DFT results

S-treated OSi2≡Si dangling bond near the interface of the HfO$_{2}$/SiO$_{2}$ bilayer on Si(001), 0.6 Å inside the Si from interface 1, where its top (001) surface meets SiO$_{2}$ / HSE (remark: one site in one model; a lower structure may be missing; the passivant also bonds to other atoms; its rebonding leaves an atom further out short of a bond; this method missed its lab check) / transition level above valence band of Si (0/-1): 0.42 eV